formula; symmetry; system; method; remark; result
XA-type Fe2CoSi; -; -; GGA-PBEsol; -; "electronic density of states near the Fermi level (within about 0.4 eV) 0.588 states/eV per atom; spin polarization ratio near the Fermi energy 4.04 %; maximum spin magnetic moment on a single atom 2.580 μB"
Li2Au2Ni; #59; SL with (m, n) = (2, 2); DFT-LDA; doubtful: the average over energy may be far from the value at the Fermi level itself, and can even change the other way; electronic density of states near the Fermi level (within about 0.4 eV) 0.648 states/eV per atom